First-principles data

With r²SCAN, we obtain for Mg replacing Ga neighboring a Be interstitial defect in GaN (charge +1, Cs symmetry, local vibrational mode: the 5th highest of 8, in a phonon gap) (remark: its lab check passed, but had no case like this) an isotope shift of the harmonic wavenumber (¹⁵N in place of ¹⁴N at an N 1.71 Å from the defect's Be) of -6.9 cm-1.
With r²SCAN, we obtain for C replacing O neighboring Sc replacing Hf in HfZrO4 (Pc, monoclinic) (polar orthorhombic phase, Hf and Zr in alternate (001) planes, charge -1, at a 3-fold site of O, C1 symmetry, local vibrational mode: the only one, mainly a stretch of O-C) (remark: its lab check passed, but had no case like this; may lie within the host's longitudinal optical band) an isotope shift of the harmonic wavenumber (¹³C in place of ¹²C at the defect's C) of -19.0 cm-1 and an isotope shift of the harmonic wavenumber (¹⁸O in place of ¹⁶O at an O 1.52 Å from the defect's C) of -9.6 cm-1.
With r²SCAN, we obtain for N replacing O neighboring Si replacing Ga in beta-Ga2O3 (C2/m, monoclinic) (charge 0, at a 4-fold site of O and a 4-fold site of Ga, Cs symmetry, local vibrational mode: the 2nd highest of 4) (remark: its lab check passed, but had no case like this; may lie within the host's longitudinal optical band) an isotope shift of the harmonic wavenumber (³⁰Si in place of ²⁸Si at the defect's Si) of -10.0 cm-1.
Calculations on Al replacing La neighboring Si replacing La in A-La2O3 (charge -1, C1 symmetry, local vibrational mode: the 2nd highest of 7, mainly a stretch of O-Si) with r²SCAN (remark: its lab check passed, but had no case like this; the structure may be metastable in r2SCAN) yield an isotope shift of the harmonic wavenumber (³⁰Si in place of ²⁸Si at the defect's Si) of -7.8 cm-1.
Calculations on a missing As atom neighboring a H interstitial defect in AlAs (charge 0, C2v symmetry, local vibrational mode: the 3rd highest of 7, a bend or wag of H across its bonds to Al and Al) with r²SCAN (remark: the cell may be too small; may depend on the cell's size and k-points) yield an isotope shift of the harmonic wavenumber (D in place of the defect's H) of -190.5 cm-1 and a harmonic H/D wavenumber ratio (D in place of the defect's H) of 1.386.
With r²SCAN, we obtain for In on Zn's site next to Li on Zn's site in zinc-blende ZnSe (F-43m) (charge 0, Cs symmetry, local vibrational mode: the highest of 3) an isotope shift of the harmonic wavenumber (⁶Li in place of ⁷Li at the defect's Li) of 30.5 cm-1.
Calculations on O replacing P neighboring P on the In site in InP (charge +1, C3v symmetry, local vibrational mode: the highest of 7 found about its light atoms, 2-fold degenerate) with r²SCAN (remark: further local modes may be missing) yield an isotope shift of the harmonic wavenumber (¹⁸O in place of ¹⁶O at the defect's O) of -22.9 cm-1.
Calculations on Si on the C site neighboring a N interstitial defect in 4H-SiC (4H polytype, charge +1, C1 symmetry, local vibrational mode: the 4th highest of 5, mostly of atoms other than the defect's N and Si, in a phonon gap) with r²SCAN (remark: its lab check passed, but had no case like this) yield an isotope shift of the harmonic wavenumber (³⁰Si in place of ²⁸Si at the defect's Si) of -0.8 cm-1 and an isotope shift of the harmonic wavenumber (¹³C in place of ¹²C at a C 2.10 Å from the defect's Si) of -12.8 cm-1.
With r²SCAN, we obtain for Ga replacing In neighboring N replacing O in bixbyite In2O3 (charge +3, C1 symmetry, local vibrational mode: the only one, mainly a stretch of O-N) (remark: its lab check passed, but had no case like this) an isotope shift of the harmonic wavenumber (¹⁵N in place of ¹⁴N at the defect's N) of -25.2 cm-1 and an isotope shift of the harmonic wavenumber (¹⁸O in place of ¹⁶O at an O 1.25 Å from the defect's N) of -37.9 cm-1.
With r²SCAN, we obtain for N replacing O neighboring Y replacing Hf in HfSiO4 (I4_1/amd, tetragonal) (charge 0, Cs symmetry, local vibrational mode: the only one, mainly a stretch of Si-N, in a phonon gap) (remark: its lab check passed, but had no case like this) an isotope shift of the harmonic wavenumber (¹⁵N in place of ¹⁴N at the defect's N) of -21.3 cm-1 and an isotope shift of the harmonic wavenumber (³⁰Si in place of ²⁸Si at a Si 1.75 Å from the defect's N) of -5.7 cm-1.
With r²SCAN, we obtain for Si on B's site next to interstitial H in BN (F-43m) (charge 0, C3v symmetry, local vibrational mode: the 2nd highest of 2, 2-fold degenerate) an isotope shift of the harmonic wavenumber (D in place of the defect's H) of -475.8 cm-1 and a harmonic H/D wavenumber ratio (D in place of the defect's H) of 1.348.
Calculations on Ag replacing Zn neighboring a Li interstitial defect in ZnO (charge +1, Cs symmetry, local vibrational mode: the 2nd highest of 5) with r²SCAN (remark: its lab check passed, but had no case like this; may lie within the host's longitudinal optical band) yield an isotope shift of the harmonic wavenumber (⁶Li in place of ⁷Li at the defect's Li) of 9.4 cm-1.